Computed values

## NbHf2Ge2 in P4/mbm
r2SCAN, for the best-conducting or the mean polarisation results
remark: above a zero of ε1 at 0.77 eV that is too damped to count
energy ħω_pl of the lowest plasma resonance (highest-conductivity or mean polarisation): 18.79 eV

## Mg3Fe3(PO4)4 in P1
r2SCAN results
inverse absorption coefficient α⁻¹ at 30.4 nm from time-dependent density functional theory: 23.0 nm
inverse absorption coefficient α⁻¹ at 58.4 nm from time-dependent density functional theory: 8.0 nm
TDDFT reflectance at 30.4 nm: 0.64 %
TDDFT reflectance at 58.4 nm: 10.2 %

## Lu2BC2 in I4/mmm, (211)-oriented surface
r2SCAN results
work function: 2.8 eV

## reidite-type hafnium(IV) silicate
DD-r2SCANH with spin-orbit coupling results
computed bandgap: 7.9 eV
experiment: HfSiO4 (amorphous): band gap 6.0 eV

## K2La2O7B2 in P2_1/c
r2SCAN results
ΔHf: -3.0 eV atom⁻¹

## CoAl6 in Cmcm, (221) surface, no spin
PBEsol results
remark: perhaps lowered by a distortion
E_surf: 1.1 J m-2

## pyrochlore Pt2Y2O7
PBEsol, on the structure from HSE06, of the electrons alone, at long wavelengths results
n_PBEsol: 2.625
birefringence Δn calculated with PBEsol: 0.000

## TmCuO2 in R-3m
HSE06 results
remark: 4f levels left out
computed Eg^dir: 4.07 eV

## Hf3Y2N4 in P-3m1, (10-12)-oriented surface
r2SCAN results
work function: 2.8 eV

## HP-SnPdLa
r2SCAN results
min. plasma freq. over all directions: 1.71 eV
ωp (maximum over directions): 2.75 eV
ωp (E ∥ a): 1.71 eV
unscreened plasma frequency along b: 1.71 eV
c-axis plasma frequency: 2.75 eV
r.m.s. velocity on the Fermi surface: 4.11 10⁵ m/s

## Zn2CdMgS4 in Pc
r2SCAN results
crystal density: 3.79 g/cm^3
E_hull (compound itself excluded from the hull): 14 meV atom⁻¹
cohesion energy: 3.29 eV atom⁻¹

## LiTaTeO6 in R3
r2SCAN+rVV10 with independent particles and HSE06's gap, at long wavelengths results
long-wavelength birefringence in the independent-particle approximation: 0.014
static refractive index in the independent-particle approximation: 2.02

## Al2Cd9La in I4_1/amd
r2SCAN results
computed bandgap: 0.0 eV

## Fe4Si in I4/m
r2SCAN results
largest local moment: 2.62 Bohr magnetons
saturation magnetization: 2.01 T
absolute value of the spin polarization at EF: 26 %
E(lowest non-FM order) − E(FM): 154 meV per magnetic atom

## Ba4CaCu2O9C in Amm2
r2SCAN+U+rVV10 results
average volume per atom: 16 Å³/atom

## NbInS2 in P-6m2
r2SCAN results
magnetization M: 0.0 μB/atom